Computed values

FeCoAlSi (space group Pmmm) | r2SCAN meta-GGA | mean Fe Bader volume 13.5 Å3 | mean Co Bader volume 13.7 Å3 | mean Al Bader volume 4.0 Å3 | mean Si Bader volume 11.4 Å3
HoFe6Ga6 (space group Immm) | r2SCAN meta-GGA | mean Ho Bader volume 15.1 Å3 | mean Fe Bader volume 12.7 Å3 | mean Ga Bader volume 15.4 Å3
Br<sub>9</sub>Cu<sub>2</sub>K<sub>3</sub>Ni (space group C2/m) | r2SCAN+U+rVV10 | mean K Bader volume 22.1 Å3 | mean Cu Bader volume 12.1 Å3 | mean Ni Bader volume 11.1 Å3 | mean Br Bader volume 33.6 Å3
CoFeIrV (space group Pmmm) | r2SCAN meta-GGA | mean V Bader volume 9.2 Å3 | mean Fe Bader volume 10.9 Å3 | mean Co Bader volume 11.5 Å3 | mean Ir Bader volume 18.4 Å3
BaIn2SnBi2 (space group Pmc21) | r2SCAN+rVV10 | mean Ba Bader volume 29.6 Å3 | mean In Bader volume 31.2 Å3 | mean Sn Bader volume 33.6 Å3 | mean Bi Bader volume 37.8 Å3
Tl2FeRhO6 (space group R3) | r2SCAN+U | mean Tl Bader volume 15.7 Å3 | mean Fe Bader volume 7.6 Å3 | mean Rh Bader volume 11.3 Å3 | mean O Bader volume 11.2 Å3
LaPt<sub>2</sub>Sb<sub>2</sub> (space group P4/nmm) | r2SCAN meta-GGA | mean La Bader volume 23.0 Å3 | mean Pt Bader volume 24.3 Å3 | mean Sb Bader volume 21.8 Å3
Ba<sub>7</sub>F<sub>34</sub>Sc<sub>7</sub> (space group C2/m) | r2SCAN meta-GGA | mean Ba Bader volume 24.1 Å3 | mean Sc Bader volume 8.5 Å3 | mean F Bader volume 15.6 Å3
Sr2CuPdO5 (space group Cmc21) | r2SCAN+U | mean Sr Bader volume 15.6 Å3 | mean Cu Bader volume 11.0 Å3 | mean Pd Bader volume 11.9 Å3 | mean O Bader volume 12.7 Å3
Al<sub>5</sub>FeRu<sub>6</sub> (space group Cmmm) | r2SCAN meta-GGA | mean Fe Bader volume 10.0 Å3 | mean Ru Bader volume 20.6 Å3 | mean Al Bader volume 4.9 Å3
La5Ni2Te (space group I4/mcm) | r2SCAN meta-GGA | mean La Bader volume 26.9 Å3 | mean Ni Bader volume 26.1 Å3 | mean Te Bader volume 40.0 Å3
BiSn<sub>3</sub>Te<sub>4</sub>Y<sub>8</sub> (space group R-3m) | r2SCAN+rVV10 | mean Y Bader volume 17.3 Å3 | mean Sn Bader volume 42.5 Å3 | mean Bi Bader volume 43.2 Å3 | mean Te Bader volume 42.5 Å3